Simulation summary

Sr2Ca4SnGeO2 [Cmmm]; PBE (remark: doubtful: it includes the strain energy of another functional's geometry); energy of mixing from Sr6SnGeO2 and Ca6SnGeO2 in the P4/mmm structure: 20.91 meV/atom